formula, system, theory, remark, stable charge state q for all Fermi levels in the gap of the MoS2 monolayer [e]
O dangling bond (backed by one Si) with added H near the interface of amorphous SiO2 on monolayer MoS2, at a depth of 3.4 Å in amorphous SiO2 from interface 2, HISS, one site in one model; shallow levels aren't counted; a lower structure may be missing, 0.00